Calculated properties

SiI$_{2}$* on Si-terminated PtSi(011) (setting with b < a < c) by detailed balance with unit sticking on r2SCAN+rVV10//rev-vdW-DF2 (remark: the same calculation in rev-vdW-DF2 missed its lab check on binding energies) -> log₁₀ of the desorption rate coefficient in s⁻¹ at 200 °C -9.5, log₁₀ of the desorption rate coefficient in s⁻¹ at 300 °C -4.8, log₁₀ of the desorption rate coefficient in s⁻¹ at 400 °C -1.6
cyclo[CH2CH2CH2CH2CH2] adsorbed on Al/Sc-terminated Al3Sc(111) by detailed balance with unit sticking on optB88-vdW//rev-vdW-DF2 (remark: the same calculation in rev-vdW-DF2 missed its lab check on binding energies) -> log₁₀ of the desorption rate coefficient in s⁻¹ at 200 °C 11.1, log₁₀ of the desorption rate coefficient in s⁻¹ at 300 °C 11.9, log₁₀ of the desorption rate coefficient in s⁻¹ at 400 °C 12.5
MoO2(acac)2 adsorbed on Mo(321), acac: acetylacetonate by detailed balance with unit sticking on optB88-vdW//rev-vdW-DF2 (remark: the same calculation in rev-vdW-DF2 missed its lab check on binding energies; some starts fell apart, so it may be short-lived) -> log₁₀ of the desorption rate coefficient in s⁻¹ at 200 °C -48.9, log₁₀ of the desorption rate coefficient in s⁻¹ at 300 °C -36.6, log₁₀ of the desorption rate coefficient in s⁻¹ at 400 °C -28.0
MoOBr4 adsorbed on Si-terminated hexagonal MoSi2(10-11) by detailed balance with unit sticking on RPBE//rev-vdW-DF2 (remark: the same calculation in rev-vdW-DF2 missed its lab check on binding energies; the surface itself rearranges) -> log₁₀ of the desorption rate coefficient in s⁻¹ at 200 °C 3.2, log₁₀ of the desorption rate coefficient in s⁻¹ at 300 °C 5.8, log₁₀ of the desorption rate coefficient in s⁻¹ at 400 °C 7.6
N$_{2}$* on Pt(111) by detailed balance with unit sticking on r2SCAN+rVV10//rev-vdW-DF2 (remark: the same calculation in rev-vdW-DF2 missed its lab check on binding energies) -> log₁₀ of the desorption rate coefficient in s⁻¹ at 200 °C 10.9, log₁₀ of the desorption rate coefficient in s⁻¹ at 300 °C 11.6, log₁₀ of the desorption rate coefficient in s⁻¹ at 400 °C 12.1
cyclo[C(CHCH3)CHCHCHCH] adsorbed on Ir(111) by detailed balance with unit sticking on RPBE//rev-vdW-DF2 (remark: the same calculation in rev-vdW-DF2 missed its lab check on binding energies) -> log₁₀ of the desorption rate coefficient in s⁻¹ at 200 °C 2.4, log₁₀ of the desorption rate coefficient in s⁻¹ at 300 °C 5.4, log₁₀ of the desorption rate coefficient in s⁻¹ at 400 °C 7.5
CH$_{3}$N(CH$_{3}$)CH$_{2}$CHNCH$_{3}$ adsorbed on the Si-terminated CoSi$_{2}$(111) surface by detailed balance with unit sticking on optB88-vdW//rev-vdW-DF2 (remark: the same calculation in rev-vdW-DF2 missed its lab check on binding energies) -> log₁₀ of the desorption rate coefficient in s⁻¹ at 200 °C -0.8, log₁₀ of the desorption rate coefficient in s⁻¹ at 300 °C 2.8, log₁₀ of the desorption rate coefficient in s⁻¹ at 400 °C 5.3
Ta(CH3O)5 adsorbed on Al-terminated Al3Ta(110) by detailed balance with unit sticking on r2SCAN+rVV10//rev-vdW-DF2 (remark: the same calculation in rev-vdW-DF2 missed its lab check on binding energies; some starts fell apart, so it may be short-lived) -> log₁₀ of the desorption rate coefficient in s⁻¹ at 200 °C -19.1, log₁₀ of the desorption rate coefficient in s⁻¹ at 300 °C -12.2, log₁₀ of the desorption rate coefficient in s⁻¹ at 400 °C -7.4